compound	symmetry	case	method	remark	¹⁷O principal hyperfine coupling constant (smallest in magnitude) [MHz]	intermediate-magnitude principal value of the ¹⁷O hyperfine tensor [MHz]	largest-magnitude principal value of the ¹⁷O hyperfine tensor [MHz]	A_iso^core(¹⁷O) [MHz]
HfZrO4	Pc	Al on Hf's site next to a vacancy of O, polar orthorhombic phase, Hf and Zr in alternate (001) planes, charge +2, spin 1/2, on the O site with 2 Hf and 2 Zr at a mean 2.19 Å, about C1 symmetry, nucleus: O with 1 Al at 1.94 Å, 1 Zr at 2.36 Å and 1 Hf at 2.50 Å, with the most spin	HSE	-	68.5	69.3	-280	100
B4 ZnO	-	Sn(Zn), charge +1, spin 1/2, about C3v symmetry, nucleus: O with 4 Zn at 1.96 to 1.99 Å, 3.79 Å from the atom with the most spin, mean of 9 alike	HSE	probably depends on the cell's size	-17.7	-17.8	-20.2	0.12
α-Al2O3	-	C(O)-V(O) complex, charge -1, spin 1/2, about C1 symmetry, nucleus: O with 4 Al at 1.86 to 1.97 Å, 1.97 Å from the atom with the most spin	HSE	-	-17.5	-17.5	-30.5	3.09
α-quartz SiO2	-	Zr(Si)-V(O) complex, charge +1, spin 1/2, about C1 symmetry, nucleus: O with 2 Si at 1.59 to 1.64 Å, 1.59 Å from the atom with the most spin	HSE	this charge is never the stable one	-43.0	-43.6	-71.8	6.71
HfO2	Pca21	interstitial O, charge +1, spin 1/2, about C1 symmetry, nucleus: O with 4 Hf at 2.13 to 2.30 Å, 2.54 Å from the atom with the most spin	HSE	this charge is never the stable one; the electron may be partly the host's own	-0.70	-0.88	-9.22	2.04
sinoite (Si2N2O)	-	O(N), charge 0, spin 1/2, about C1 symmetry, nucleus: O with 2 Si at 1.62 Å, 3.78 Å from the atom with the most spin	HSE	this charge is never the stable one	-2.39	-2.51	-3.04	-0.08
zircon-type HfSiO4	-	V(Hf)-V(O) complex, charge -3, spin 1/2, about Cs symmetry, nucleus: O with 1 Si at 1.63 Å and 2 Hf at 2.12 to 2.26 Å, 1.63 Å from the atom with the most spin, mean of 2 alike	HSE	-	-28.3	-28.9	-58.2	7.34
bixbyite In2O3	-	Al(In), charge +1, spin 1/2, on the In site with 6 O at a mean 2.19 Å, about C2 symmetry, nucleus: O with 1 Al at 1.93 Å and 2 In at 2.33 to 2.34 Å, with the most spin, mean of 2 alike	HSE	-	11.6	13.0	-211	65.0
beta-Ga2O3	-	C(O)-C(O) complex, charge -1, spin 1/2, on the O site with 3 Ga at a mean 1.87 Å and the O site with 3 Ga at a mean 1.87 Å, about C2h symmetry, nucleus: O with 3 Ga at 1.85 to 1.94 Å, 3.39 Å from the atom with the most spin, mean of 4 alike	HSE	-	-0.70	-0.76	-4.94	0.95
anatase TiO2	I4_1/amd	Cu(Ti), charge 0, spin 3/2, about C2v symmetry, nucleus: O with 3 Ti at 1.92 to 2.00 Å, 3.83 Å from the atom with the most spin, mean of 4 alike	HSE	a lower, rearranged state exists	-0.51	-0.66	-6.90	1.71
monoclinic ZrO2	-	H(i), charge 0, spin 1/2, about C1 symmetry, nucleus: O with 4 Zr at 2.15 to 2.29 Å, 2.15 Å from the atom with the most spin	HSE	this charge is never the stable one	6.10	8.37	-12.4	3.22
InGaZnO4	P2/m	Ga(Zn)-N(O) complex, Ga and Zn ordered in rows, charge +1, spin 1/2, on the O site with 2 Ga and 2 Zn at a mean 2.03 Å, about Cs symmetry, nucleus: O with 1 Ga at 1.91 Å and 3 In at 2.20 to 2.21 Å, 2.8 Å from the atom with the most spin	HSE	-	-1.88	-2.03	-17.0	3.98
hexagonal La2O3	P-3m1	vacancy of La, charge -2, spin 1/2, about Cs symmetry, nucleus: O with 1 O at 2.41 Å and 6 La at 2.73 to 2.87 Å, with the most spin	HSE	this charge is never the stable one; the state is in doubt	46.4	47.1	-259	89.1